Relaxed structures from a DFT study of Al on In's site at the In core of the 30° Shockley partial in InP (F-43m)

They can include metastable forms and reference structures, such as a clean host or a free molecule. Learned potentials proposed many of the starting structures, and made any amorphous part.

The defect in the dipole's cell (AlIn287P288, charge +2), relaxed in r2SCAN:
576
Lattice="22.3452 -20.4671 0.9988 21.172 20.4671 -0.9253 0 0 16.707" pbc="T T T"
P 13.006 9.784 -0.401
P 27.513 9.778 -0.252
In 15.431 10.632 -0.281
In 29.912 10.63 -0.342
P 15.461 13.201 -0.265
In 17.972 3.834 -0.151
P 17.896 6.386 -0.225
P 25.143 6.372 -0.188
In 20.313 7.226 -0.188
In 27.541 7.229 -0.24
P 20.284 9.781 -0.209
In 22.697 10.627 -0.201
P 22.698 13.183 -0.167
In 17.889 14.04 -0.182
In 25.105 14.033 -0.2
P 22.817 2.965 -0.1
In 25.217 3.819 -0.116
P 17.958 16.601 -0.097
P 25.129 16.588 -0.12
In 20.386 17.468 -0.07
In 15.862 0.439 0.038
In 22.948 0.412 0.033
P 13.524 -0.483 0.141
In 20.702 -2.987 0.174
In 13.55 -3.038 0.293
In 27.993 -2.98 0.26
P 30.524 -7.242 0.401
P 32.976 -3.766 0.402
In 11.177 -6.57 0.483
In 32.944 -6.355 0.499
P 11.228 -4.056 0.494
P 8.741 -7.297 0.618
In 6.347 -3.013 0.736
In 35.411 -2.925 0.835
P 6.39 -0.449 0.868
In 4.057 0.464 0.985
P 42.931 -0.438 1.078
In 40.538 0.429 1.135
P 35.574 -0.373 1.21
P 4.405 2.998 1.241
In 6.859 3.826 1.304
P 6.92 6.383 1.421
In 35.885 3.903 1.493
P 9.974 -0.642 1.631
P 33.449 3.18 1.59
P 35.969 6.444 1.556
In 9.359 7.195 1.619
P 11.893 2.917 1.719
In 31.149 7.265 1.701
P 31.138 9.809 1.724
In 11.794 10.657 1.67
In 14.304 3.821 1.847
P 14.245 6.379 1.766
P 28.761 6.39 1.839
P 16.652 9.787 1.817
In 26.31 10.628 1.844
In 28.848 3.839 1.899
P 21.526 6.375 1.909
In 16.668 7.227 1.851
In 23.935 7.223 1.902
P 23.904 9.778 1.885
In 19.073 10.63 1.877
P 19.09 13.19 1.909
P 26.305 13.181 1.875
In 21.506 14.042 1.929
P 31.262 -0.457 2.025
P 19.19 2.975 1.96
P 26.453 2.971 1.965
In 21.601 3.821 1.979
P 21.563 16.601 2.015
In 23.976 17.466 1.993
P 24.174 -0.444 2.128
In 12.244 0.406 2.144
In 19.356 0.426 2.141
In 26.563 0.42 2.11
In 21.933 -16.619 2.24
P 16.955 -0.428 2.188
P 19.518 -17.483 2.283
P 22.003 -14.063 2.33
In 24.422 -13.214 2.339
In 21.994 -6.393 2.342
P 21.929 -3.838 2.268
In 17.105 -2.981 2.3
In 24.339 -2.996 2.28
In 33.483 0.716 2.301
In 17.203 -13.183 2.393
P 24.443 -10.655 2.372
P 17.201 -10.635 2.424
In 19.611 -9.79 2.374
In 26.864 -9.815 2.419
P 26.853 -7.253 2.39
P 19.583 -7.237 2.358
In 14.753 -6.404 2.446
P 14.711 -3.849 2.408
P 29.229 -3.846 2.372
In 31.642 -2.967 2.416
In 29.273 -6.409 2.468
In 9.962 -3.107 2.476
P 31.726 -10.694 2.566
In 12.374 -9.818 2.566
P 12.358 -7.272 2.607
P 34.163 -7.23 2.61
In 7.535 -6.444 2.715
In 36.595 -6.404 2.815
P 7.56 -3.893 2.774
In 7.819 0.424 2.802
P 36.656 -3.837 2.896
In 39.105 -3.01 2.999
P 2.964 -0.442 3.09
In 0.577 0.434 3.138
P 39.348 -0.457 3.207
In 36.964 0.387 3.286
P 8.133 2.923 3.377
P 37.067 2.966 3.536
In 10.592 3.717 3.747
P 10.583 6.302 3.73
In 34.777 7.283 3.661
In 32.373 3.996 3.788
P 32.351 6.518 3.802
In 13 7.203 3.837
P 13.006 9.779 3.776
In 29.931 10.644 3.828
In 27.554 7.239 3.93
P 27.527 9.791 3.922
In 15.431 10.628 3.897
P 15.456 13.195 3.912
P 15.53 2.968 3.973
P 30.043 2.966 3.981
In 17.956 3.817 4.031
In 25.234 3.824 4.048
P 17.888 6.375 3.953
P 25.155 6.378 3.988
In 20.307 7.222 3.99
P 20.285 9.781 3.968
In 22.699 10.633 3.976
P 22.713 13.193 4.009
In 17.882 14.035 3.999
In 25.123 14.051 3.977
P 22.832 2.971 4.073
P 17.945 16.595 4.09
P 25.186 16.612 4.056
In 20.368 17.46 4.113
P 27.744 -0.457 4.226
P 20.592 -0.436 4.219
In 15.665 0.423 4.239
In 22.984 0.42 4.212
In 30.125 0.392 4.157
P 23.125 -17.477 4.324
In 25.55 -16.616 4.335
In 18.298 -16.621 4.372
P 25.626 -14.06 4.431
In 20.799 -13.207 4.423
P 23.207 -7.245 4.438
In 18.381 -6.391 4.45
P 25.563 -3.851 4.387
P 18.322 -3.838 4.382
In 20.723 -2.988 4.352
In 27.976 -3.003 4.433
P 13.225 -0.437 4.369
P 18.387 -14.063 4.464
In 28.053 -13.217 4.501
P 28.089 -10.653 4.519
P 20.811 -10.649 4.459
In 16.006 -9.791 4.524
In 23.227 -9.803 4.456
P 15.978 -7.243 4.518
In 25.625 -6.409 4.467
In 13.477 -2.988 4.474
P 13.605 -10.648 4.62
In 30.516 -9.81 4.633
P 30.531 -7.232 4.572
P 32.988 -3.739 4.551
In 11.114 -6.36 4.668
In 32.947 -6.331 4.665
P 11.059 -3.77 4.686
P 8.737 -7.27 4.793
In 6.433 -3.006 4.905
In 35.454 -2.983 4.995
P 6.727 -0.445 4.995
In 4.281 0.423 5.131
In 33.6 0.68 5.115
P 42.882 -0.446 5.272
In 40.503 0.432 5.331
P 35.832 -0.472 5.422
P 4.438 2.977 5.408
In 6.88 3.809 5.462
P 6.93 6.373 5.584
In 35.957 3.918 5.653
P 35.986 6.457 5.732
In 9.362 7.196 5.788
In 11.792 10.66 5.842
P 11.843 2.883 5.926
P 33.571 3.122 5.86
P 14.231 6.356 5.948
In 31.14 7.301 5.906
P 31.134 9.838 5.916
In 14.276 3.791 6.036
In 28.82 3.837 6.045
P 28.763 6.391 6.013
In 16.657 7.215 6.028
P 16.647 9.778 5.995
In 26.31 10.622 6.018
P 19.197 2.976 6.131
In 21.608 3.822 6.149
P 21.528 6.376 6.083
In 23.937 7.222 6.073
P 23.904 9.776 6.06
In 19.07 10.625 6.054
P 19.091 13.186 6.085
P 26.3 13.174 6.056
In 21.508 14.042 6.103
P 31.506 -0.374 6.232
P 26.433 2.968 6.15
P 21.568 16.602 6.186
In 23.981 17.476 6.154
P 16.974 -0.435 6.286
P 24.174 -0.444 6.325
In 19.368 0.427 6.278
In 26.563 0.417 6.304
P 19.501 -17.478 6.448
In 21.919 -16.614 6.414
P 22 -14.058 6.506
In 24.416 -13.202 6.516
P 24.445 -10.644 6.547
P 19.585 -7.232 6.543
In 21.997 -6.392 6.523
P 14.713 -3.854 6.534
P 21.931 -3.837 6.455
P 29.262 -3.823 6.537
In 17.105 -2.986 6.457
In 24.341 -2.996 6.461
In 17.218 -13.175 6.565
P 17.208 -10.627 6.608
In 19.618 -9.786 6.554
In 26.868 -9.804 6.598
P 26.866 -7.241 6.565
In 14.761 -6.407 6.603
In 29.289 -6.391 6.639
In 31.677 -2.915 6.569
In 12.105 0.399 6.564
P 31.726 -10.694 6.738
In 12.377 -9.815 6.698
P 12.362 -7.271 6.696
P 34.16 -7.227 6.779
In 7.531 -6.461 6.904
In 9.927 -3.106 6.915
In 36.598 -6.425 7.001
P 7.53 -3.914 6.994
P 36.659 -3.861 7.088
In 39.099 -3.008 7.187
P 2.989 -0.429 7.187
In 7.678 0.44 7.228
In 0.594 0.436 7.272
P 39.346 -0.454 7.43
In 36.989 0.465 7.486
P 8.089 2.959 7.578
P 9.931 -0.633 7.74
P 37.112 3.01 7.729
In 34.774 7.308 7.824
In 10.56 3.737 7.942
In 32.363 3.941 7.946
P 10.574 6.317 7.909
P 13.005 9.784 7.95
P 32.367 6.475 7.976
In 12.996 7.208 8.013
In 29.912 10.636 8.019
P 15.56 2.975 8.146
P 17.895 6.388 8.129
In 27.545 7.227 8.103
P 20.285 9.782 8.145
P 27.515 9.778 8.101
In 15.433 10.625 8.078
P 15.462 13.193 8.099
P 30.019 3.004 8.156
In 17.973 3.836 8.203
In 25.214 3.822 8.228
P 25.145 6.374 8.166
In 20.313 7.226 8.165
In 22.698 10.627 8.151
P 22.7 13.183 8.186
In 17.889 14.037 8.177
In 25.106 14.033 8.154
P 25.129 16.587 8.234
In 30.196 0.461 8.263
P 22.816 2.966 8.254
P 17.957 16.601 8.27
In 20.386 17.467 8.291
P 20.547 -0.43 8.402
P 27.823 -0.443 8.387
In 15.861 0.441 8.391
In 22.951 0.415 8.393
P 23.124 -17.476 8.492
In 25.554 -16.619 8.494
In 20.706 -2.982 8.529
P 13.524 -0.481 8.495
In 18.349 -16.606 8.562
P 18.4 -14.051 8.643
P 25.628 -14.062 8.597
In 20.81 -13.198 8.603
P 20.822 -10.642 8.637
In 23.237 -9.796 8.636
P 23.219 -7.239 8.615
In 18.368 -6.384 8.628
In 25.637 -6.399 8.642
P 18.3 -3.829 8.561
P 25.584 -3.839 8.562
In 13.551 -3.035 8.647
In 28.002 -2.997 8.597
In 28.058 -13.23 8.668
P 28.088 -10.662 8.693
In 15.993 -9.782 8.699
P 15.959 -7.23 8.698
P 30.525 -7.238 8.749
P 32.966 -3.756 8.725
P 13.58 -10.614 8.796
In 30.514 -9.817 8.808
In 11.178 -6.567 8.837
In 32.943 -6.351 8.84
P 11.229 -4.053 8.847
P 8.741 -7.291 8.976
In 6.349 -3.015 9.09
In 35.415 -3.02 9.161
P 6.39 -0.451 9.224
In 4.057 0.464 9.342
P 35.718 -0.454 9.534
P 42.938 -0.439 9.453
In 40.549 0.432 9.519
P 4.403 2.999 9.593
In 6.858 3.827 9.656
In 35.985 3.935 9.832
P 6.919 6.384 9.774
In 33.553 0.675 9.948
P 35.979 6.465 9.897
P 9.974 -0.642 9.984
In 9.358 7.195 9.973
In 11.793 10.656 10.02
P 11.893 2.918 10.072
P 33.564 3.156 10.08
P 14.245 6.38 10.119
In 31.149 7.282 10.076
P 31.138 9.822 10.095
In 14.304 3.822 10.2
In 28.802 3.851 10.235
P 28.763 6.399 10.192
In 16.668 7.226 10.207
P 16.652 9.786 10.177
P 23.905 9.779 10.238
In 19.074 10.628 10.232
In 26.311 10.628 10.196
P 26.306 13.181 10.228
P 19.191 2.976 10.314
P 26.427 2.967 10.325
In 21.602 3.823 10.334
P 21.526 6.376 10.262
In 23.933 7.224 10.253
P 19.092 13.188 10.266
In 21.508 14.04 10.284
In 23.979 17.465 10.349
P 31.387 -0.437 10.443
P 21.566 16.599 10.373
P 16.951 -0.427 10.541
P 24.196 -0.442 10.481
In 12.244 0.406 10.497
In 19.351 0.428 10.493
In 26.591 0.418 10.455
P 19.517 -17.477 10.646
In 21.936 -16.616 10.598
P 21.936 -3.835 10.621
In 24.347 -2.994 10.632
P 22.005 -14.059 10.685
In 17.22 -13.173 10.739
In 24.424 -13.21 10.693
P 24.447 -10.65 10.726
In 19.618 -9.785 10.726
P 19.588 -7.232 10.711
P 26.862 -7.245 10.743
In 22 -6.39 10.695
P 29.25 -3.833 10.721
In 17.105 -2.979 10.655
P 17.207 -10.627 10.775
In 26.868 -9.809 10.773
In 14.755 -6.401 10.8
In 29.284 -6.404 10.819
P 14.711 -3.847 10.762
In 9.963 -3.106 10.83
In 31.678 -2.996 10.775
P 31.725 -10.693 10.918
In 12.377 -9.813 10.918
P 12.359 -7.268 10.962
P 34.159 -7.229 10.958
In 7.537 -6.445 11.074
P 7.561 -3.894 11.13
In 36.593 -6.413 11.178
In 7.822 0.425 11.154
P 36.64 -3.838 11.265
In 39.09 -3.01 11.356
P 2.968 -0.442 11.45
In 0.583 0.435 11.506
P 39.287 -0.445 11.578
In 36.934 0.489 11.655
P 8.134 2.924 11.729
P 37.077 3.028 11.932
In 34.783 7.276 12.011
In 10.593 3.718 12.1
P 10.584 6.304 12.083
P 13.005 9.781 12.129
In 32.332 3.945 12.21
P 32.367 6.469 12.158
In 13.001 7.205 12.19
In 29.931 10.643 12.198
P 15.529 2.968 12.326
P 29.996 3.001 12.342
P 17.888 6.374 12.307
P 25.151 6.38 12.341
In 20.306 7.221 12.344
In 27.547 7.245 12.282
P 20.286 9.779 12.322
P 27.525 9.794 12.277
In 15.429 10.632 12.254
In 22.699 10.631 12.329
P 15.453 13.202 12.276
In 25.125 14.049 12.33
P 22.829 2.971 12.43
In 17.955 3.816 12.385
In 25.228 3.829 12.413
P 22.715 13.191 12.362
In 17.882 14.038 12.352
P 17.939 16.601 12.444
P 25.19 16.61 12.41
In 30.143 0.468 12.51
In 20.366 17.46 12.467
P 27.787 -0.453 12.572
P 20.589 -0.437 12.567
In 15.663 0.423 12.593
In 22.98 0.421 12.554
P 23.128 -17.476 12.682
In 18.335 -16.602 12.748
In 25.553 -16.615 12.689
P 18.322 -3.839 12.735
P 25.575 -3.843 12.74
In 20.723 -2.989 12.704
P 13.223 -0.438 12.723
P 25.626 -14.059 12.786
P 18.39 -14.048 12.822
In 20.806 -13.199 12.779
P 20.815 -10.642 12.815
In 23.231 -9.798 12.811
P 23.212 -7.239 12.792
In 18.38 -6.392 12.803
In 25.631 -6.404 12.821
In 13.477 -2.989 12.829
In 27.993 -3.006 12.786
In 28.053 -13.217 12.855
P 28.087 -10.654 12.873
In 16.004 -9.795 12.876
P 15.977 -7.247 12.871
P 30.523 -7.236 12.931
P 32.966 -3.766 12.926
P 13.602 -10.656 12.972
In 30.514 -9.815 12.988
In 11.115 -6.362 13.025
In 32.945 -6.362 13.025
P 11.059 -3.772 13.041
P 8.738 -7.271 13.154
In 6.435 -3.005 13.258
P 6.734 -0.445 13.348
In 35.407 -2.989 13.352
In 4.29 0.423 13.485
P 42.859 -0.444 13.626
P 35.663 -0.412 13.72
In 40.477 0.437 13.692
P 4.443 2.978 13.761
In 6.884 3.81 13.815
P 6.931 6.373 13.938
In 35.944 3.937 14.063
P 35.971 6.466 14.098
In 9.364 7.196 14.142
In 11.795 10.657 14.198
In 33.521 0.725 14.306
P 11.843 2.883 14.28
P 14.231 6.356 14.301
In 31.152 7.256 14.276
P 16.648 9.778 14.348
P 31.14 9.801 14.273
P 33.493 3.218 14.39
In 14.275 3.791 14.389
P 21.527 6.374 14.437
P 28.754 6.404 14.366
In 16.657 7.214 14.382
In 23.934 7.222 14.429
P 23.902 9.776 14.414
In 19.07 10.625 14.406
In 26.307 10.622 14.373
P 19.092 13.186 14.436
P 26.299 13.174 14.411
P 19.195 2.974 14.486
P 26.441 2.973 14.51
In 21.605 3.821 14.506
In 28.821 3.861 14.453
In 21.509 14.041 14.454
P 21.57 16.601 14.536
In 23.983 17.475 14.505
P 16.972 -0.439 14.638
P 31.362 -0.444 14.634
In 19.366 0.424 14.629
In 26.55 0.421 14.638
P 24.165 -0.445 14.662
P 19.51 -17.478 14.819
In 21.928 -16.612 14.775
P 21.931 -3.838 14.807
In 17.103 -2.99 14.81
In 24.341 -2.996 14.814
P 21.999 -14.057 14.862
In 17.214 -13.176 14.927
In 24.416 -13.202 14.871
P 24.443 -10.644 14.902
In 19.613 -9.788 14.909
P 19.583 -7.235 14.897
P 26.86 -7.244 14.922
In 21.995 -6.393 14.877
P 14.711 -3.861 14.888
P 29.245 -3.832 14.906
In 12.106 0.399 14.919
P 17.201 -10.63 14.963
In 26.866 -9.807 14.954
In 14.758 -6.414 14.958
In 29.282 -6.403 15.003
In 31.673 -3.002 14.978
P 31.727 -10.694 15.093
In 12.375 -9.828 15.056
P 12.36 -7.283 15.051
P 34.16 -7.23 15.141
In 7.529 -6.457 15.259
P 7.529 -3.911 15.349
In 9.928 -3.106 15.27
In 36.588 -6.395 15.356
P 36.63 -3.82 15.451
In 39.084 -3.006 15.537
P 2.991 -0.429 15.535
In 0.596 0.435 15.616
In 7.681 0.441 15.581
P 39.268 -0.445 15.766
In 36.898 0.465 15.891
P 8.09 2.96 15.932
P 9.933 -0.633 16.095
P 37.096 3.01 16.108
In 34.734 7.264 16.205
In 10.562 3.738 16.296
P 10.575 6.318 16.262
P 32.346 6.329 16.33
Al 32.328 3.953 16.385
In 12.997 7.208 16.367
P 15.559 2.973 16.499
P 30.128 3.063 16.506
P 27.766 -0.427 16.73
In 30.122 0.504 16.675
P 23.133 -17.478 16.847
In 25.56 -16.619 16.848
P 20.544 -0.434 16.752
In 18.335 -16.607 16.923
P 18.296 -3.836 16.914
P 25.579 -3.837 16.916
P 18.392 -14.053 17.002
P 25.629 -14.062 16.951
In 20.804 -13.201 16.959
In 28.059 -13.231 17.021
P 28.088 -10.664 17.047
P 20.818 -10.645 16.992
In 23.233 -9.798 16.99
P 23.216 -7.24 16.969
In 18.36 -6.393 16.982
In 25.632 -6.397 16.999
In 15.975 -9.803 17.057
P 15.951 -7.247 17.052
P 13.561 -10.649 17.153
In 30.514 -9.819 17.163
